With r2SCAN meta-GGA, we obtain for a Ga atom (bonded to 4 O at 1.81 to 1.94 Å) in amorphous phase of In-Ga-Zn-O with 1:3:2 cation stoichiometry (melt-quench model no. 3, without defects) (remark: such values missed their lab check; a learned potential made the glass) a ⁷¹Ga quadrupolar coupling constant C_Q of -17.7 MHz and an EFG asymmetry parameter η of 0.49.

Calculations on a Ga dangling bond (backed by three N) near the interface of SiO2 on GaN(1-100) (0.7 Å into the GaN from interface 1, total charge 0, reaction: Ga• + H2 → Ga-H + H) with HSE06 hybrid DFT (remark: one path at one site in one model; the end was held apart, and is no minimum; not checked against measurements) yield a reaction energy of 0.97 eV.

With CCSD(T)//ωB97X-D3(BJ), we obtain for SiHCl₃ + NH₂ → SiCl₃ + NH₃ (abstraction, gas phase) (remark: the same calculation in ωB97M-V missed its lab check on activation energies) a ΔH‡(298 K) relative to separated reactants on the doublet surface of 20.1 kJ mol⁻¹.

Calculations on a Pca2_1 HfO₂ (001) slab in vacuum (6 cation layers) (polar axis [001], O → N on the + face and O → F on the − face, 1 each per 26 Å²) with HSE06 on r2SCAN+rVV10 geometries (remark: not checked against measurements; the k-mesh can miss a band edge) yield an electron affinity (EA) based on the bulk conduction band edge, on the face with positive polarisation charge of 2.01 eV and an electron affinity from the bulk CBM at the negative polar surface of 2.30 eV.

With PBEsol ΔSCF on r2SCAN+rVV10 geometries, we obtain for an O atom (in O3Ru; bonded to Ru, and to 2 Si of the surface; one of 2 alike) of reacted RuO4 (split into O2Ru (on Si) and 2 × O (on Si)) on H-terminated Si(100)-(2×1) (one H per dimer atom) (adsorption density 0.85 nm⁻²) (remark: its lab check passed, but had no case like this; other products may be lower) an O 1s core ionization energy (relative to the vacuum level of the surface with no adsorbate, calibrated using one experimental peak) of 536.33 eV.

Calculations on missing O atom near the interface of amorphous HfO₂ with amorphous In₃GaZn₂O₈ (0.5 Å into the amorphous In3GaZn2O8 from interface 2, total charge 0, reaction: the O vacancy + H2 → 2 H on its cations) with r2SCAN+rVV10 + transition-state theory with a kT/h prefactor (remark: one path at one site in one model; may include a change elsewhere in the stack; a lower spin state wasn't relaxed; not checked against measurements) yield a base-10 logarithm of the reverse rate constant (s⁻¹) including zero-point energy at 125 °C of 0.2 and a base-10 logarithm of the reverse rate constant (s⁻¹) including zero-point energy at 400 °C of 5.6.

With r2SCAN meta-GGA, we obtain for a Ga atom (bonded to 4 O; 3.96 Å from the defect) at an O vacancy holding one H (charge +1; as H on metal; the missing O was bonded to 1 In, 2 Ga and 1 Zn; nearest metals Ga at 2.0 Å, Ga at 2.2 Å, Zn at 2.2 Å, In at 2.6 Å and Ga at 2.9 Å) in amorphous phase of In-Ga-Zn-O with 2:3:1 cation stoichiometry (remark: such values missed their lab check; a learned potential made the glass; includes a lasting rearrangement of the glass) a ⁷¹Ga quadrupolar coupling constant C_Q of 16.6 MHz and an EFG asymmetry parameter η of 0.32.

With r2SCAN on HSE06 geometries, we obtain for Cu on Ga's site in wurtzite GaN in P63mc (charge +1, spin 3/2, about C3v symmetry, nucleus: Ga with 4 N at 1.94 to 1.95 Å, 5.51 Å from the atom with the most spin, mean of 3 alike) (remark: the isotropic part lacks core polarization; in a test radical the isotropic part was over 25% off the all-electron value) an isotropic hyperfine parameter a(⁶⁹Ga) of -4.46 MHz and an anisotropic part (A∥ − a_iso)/2 of the ⁶⁹Ga hyperfine interaction of 0.16 MHz.